DFT results

C on O's site near the interface of amorphous SiO₂ on amorphous InGaZnO₄ (model 2), 1.7 Å into the a-SiO₂ from interface 1; HISS (remark: one site in one model; one charge is only metastable; the same calculation in HSE06 missed its lab check); ε(+1/0) − E_VBM, a-InGaZnO₄: 3.76 eV
an O vacancy with added N near the interface of amorphous Al2O3 on amorphous InGaZnO4, 2.4 Å into the amorphous InGaZnO4 from interface 1; HISS (remark: one site in one model; a metastable level in HSE06; the same calculation in HSE06 missed its lab check); ε(0/-1) − E_VBM, a-InGaZnO₄: 2.33 eV
near-interfacial V_O defect containing 2 added H atoms, a-HfO₂ on a-InGaZnO₄, 0.0 Å into the a-HfO₂ from interface 1; hybrid DFT (HSE06) (remark: one site in one model; one charge is only metastable; the glass itself may hold the carrier; the passivant doesn't stay bonded at the defect; includes a wider rearrangement of the stack; its depth differs with its charge; this method missed its lab check); ε(+4/+2) − E_VBM, a-InGaZnO₄: 3.27 eV